DFT results

When TiRh2Al8 in Immm is calculated with r2SCAN, the states at the Fermi level per eV per atom of its element (Ti 3d) is 0.96, the states at the Fermi level per eV per atom of its element (Rh 4d) is 0.21 and the states at the Fermi level per eV per atom of its element (Al 3p) is 0.17.